The substitutional-interstitial Ta-C pair (Ta on the Mo site) in molybdenum (Mo) in Im-3m (separated by 1.99 Å, 4 host atoms adjacent to both, 5 Mo around C, 108-site supercell) was studied in DFT (r2SCAN), where its closest C-Mo contact equals 1.92 Å.